Computed values

PBEsol predicts that intermetallic SrPdAl3 (#42) has a volume of 20.5 Å³ per atom.

PET-OMAD-S (machine-learned potential) predicts that intermetallic AuAg2Zn (#123) has an energy of formation of -0.11 eV per atom.

PET-MAD-S 1.6 (machine-learned potential) predicts that Zr6C (zirconium carbide) (#162) has a volume of 21.3 Å³ per atom.

LDA predicts that BaCaSi (barium calcium silicide) (#62) has a volume of 30.7 Å³ per atom.